Simulation summary

Within DFT-r2SCAN, monoclinic Na3LiTi2O6 (space group C2/m, No. 12) is found to have a hole effective mass along the a axis of 1.5 m0, a hole eff. mass (b direction) of 1.5 m0 and an out-of-plane hole effective mass (⊥ ab) of 20 m0.

Within r²SCAN+rVV10, triclinic C6H6AgN3O5 (space group P-1, No. 2) is found to have a theoretical smallest direct gap of 2.01 eV.

Within r²SCAN+U, trigonal Rb3Zn2NiF9 (space group P-3m1, No. 164) is found to have a mean net atomic charge of Rb from Bader analysis of 0.90 e, a mean net atomic charge of Zn from Bader analysis of 1.52 e, a mean net atomic charge of Ni from Bader analysis of 1.49 e and a mean net atomic charge of F from Bader analysis of -0.80 e.

Within r²SCAN+rVV10, monoclinic MgIn2Bi2 (space group Cm, No. 8) is found to have a Mg–Bi nearest-neighbor distance of 2.99 Å, an In–Bi nearest-neighbor distance of 3.04 Å and a NN In–In separation of 3.15 Å.